Calculated properties

Q: What does PBE0-D3(BJ) on r2SCAN+rVV10 geometries give for the reaction Si-CH3 + NH3 → Si-NH2 + CH4 of one molecule with one Si-CH3 bond in OSG network (SiCOH) of composition Si30C10O55H30 with a third as many CH3 groups as silicon atoms (a single 1.83 Å bond, picked for its low TS energy, between the attacked Si (bound to 3 O, 1 C) and the leaving C (bound to 3 H, 1 Si, angles to the bond 110°, 111°, 112°)) (remark: not checked against measurements; the glass is a bond-switching model)?
A: The initial-state energy (molecule next to the bond) referenced to the free gas and the bare glass is 0.09 eV.

Task: estimate the r²SCAN result for a carbon interstitial in alpha-Al2O3 in No. 167 (charge state +2) (remark: such values missed their lab check, which had only other elements; metastable, as the same atoms form a lower defect).
Answer: ΔEB(Al 2p) w.r.t. perfect bulk (initial-state approx., 1 atom, 2.0 Å from defect center) 0.47 eV, aluminum 2p initial-state chemical shift in binding energy, referenced to the perfect lattice and averaged over the 2 atoms in the lower-valued of 2 distinct sets lying 2.4 Å from the centre of the defect 0.99 eV, initial-state Al 2p core-level binding energy shift relative to the pristine crystal for an atom 2.4 Å from the defect center (higher value of 2 inequivalent site types at that distance) 1.21 eV, Al 2p binding energy shift from the defect-free crystal in the initial-state approximation, for one atom 2.9 Å from the defect centre (lower value of 2 site types at this distance) 0.88 eV and initial-state Al 2p core-level binding energy shift relative to the pristine crystal for an atom 2.9 Å from the defect center (higher value of 2 inequivalent site types at that distance) 0.96 eV

Task: estimate the PBEsol (partly with r2SCAN force constants) + T-matrix and Boltzmann transport result for a zinc interstitial in C in No. 227 (q = -1, 1 unpaired spin, without phonon-carrier scattering) (remark: the same calculation in r2SCAN missed its lab check on dopants that give free carriers; leaves out scattering by the defect's spin or reorientation; from a small supercell, whose images affect the defect strongly).
Answer: phononic thermal conductivity at room temperature with 1 × 10¹⁷ defects per cubic centimeter 2290 W m⁻¹ K⁻¹, lattice thermal conductivity at room temperature for a defect concentration of 1 × 10¹⁸ cm⁻³ 2090 W m⁻¹ K⁻¹, lattice thermal conductivity at room temperature for a defect concentration of 1 × 10¹⁹ cm⁻³ 1340 W m⁻¹ K⁻¹ and 300 K lattice thermal conductivity at a defect density of 1E20 cm-3 453 W m⁻¹ K⁻¹

Task: estimate the transition-state theory on optB88-vdW//r2SCAN+rVV10 result for the reaction MoOCl4 → MoOCl3* + Cl* at a full inhibitor layer of butylphosphonic acid (bound by BuPO3H2 → PC4H10O3* + ½ H2; 5.6 per nm²), less one molecule per cell, on bare TiN(100) (1.78 nm² cell, gas at 10 Pa) (remark: not checked against measurements; each molecule is taken to wait as the bound ion; from a constrained structure, not a true saddle; its electronic state is in doubt; the adsorbed precursor is ionized, so this holds only at about one per cell; with estimated vibrations).
Answer: base-10 logarithm of the unimolecular rate constant from the adsorbed state in s⁻¹ at 400 °C 5.7

Task: estimate the optB86b-vdW result for a parallel bilayer of HfSe2 on GaSe in AbbA BcA stacking (sites lettered from the bottom, anions in capitals, strained to a common lattice) (remark: not checked against measurements).
Answer: VB edge position relative to E_vac on the upper side -5.695 eV and conduction band edge with respect to the vacuum level above the slab -5.134 eV

Task: estimate the r2SCAN+rVV10//rev-vdW-DF2 result for the reaction Al(CH3)3(g) + RuO4(g) + 9/2 H2(g) → RuAl(s) + C2H6(g) + CH4(g) + 4 H2O(g) (remark: this method missed its lab check, putting depositions too far uphill).
Answer: E_elec(products) − E_elec(reactants) -9.96 eV, ΔG_rxn (200 °C, each gas at 1 bar) -8.79 eV, ΔG_rxn (300 °C, each gas at 1 bar) -8.73 eV and ΔG_rxn (400 °C, each gas at 1 bar) -8.65 eV

Q: What does harmonic transition-state theory on optB88-vdW//rev-vdW-DF2 give for the surface reaction C5H4(C2H5)* → cyclo[C(CHCH3)CHCHCHCH]* + H* on the (211) facet of Ir (remark: the same calculation in rev-vdW-DF2 missed its lab check on barriers; the barrier may be too low, as DFT didn't follow the whole path)?
A: The log₁₀ of the forward rate constant kf (s⁻¹) at 200 °C is 10.1, the log₁₀ of the forward rate constant kf (s⁻¹) at 300 °C is 10.6, the log₁₀ of the forward rate constant kf (s⁻¹) at 400 °C is 10.9 and the log10 of the reverse rate constant in s⁻¹ at 300 °C, per site at unit coverages is 5.7.

Task: estimate the r²SCAN result for Cu_i diffusion in niobium nitride Nb4N3 in No. 139 (remark: not checked against measurements; a lower path may be missing).
Answer: migration barrier within the (001) plane 3.65 eV, upper-bound activation energy for migration in three dimensions 4.99 eV and transition-state solution energy of Cu, highest saddle, vs. elemental bulk Cu 6.60 eV